Computed values

| Crystal | Space group | Method | Bulk modulus B0 [GPa] |
|---|---|---|---|
| LuScO2 | R-3m, No. 166 | DFT (PBEsol) | 131 |
| FrK2F3 | P-3m1, No. 164 | SG4 | 26 |